Simulation summary

Calculations on Ba4SO3 (No. 215) with AM05 yield a S-wave velocity of the polycrystalline material of 1.201 km s⁻¹ and a Θ_D (elastic) of 132.2 K. Calculations on Ta3Cr2Mn (Cmmm) with PET-OMat-S (machine-learned potential) yield a S-wave velocity of the polycrystalline material of 2.503 km s⁻¹ and a Θ_D (elastic) of 341.4 K.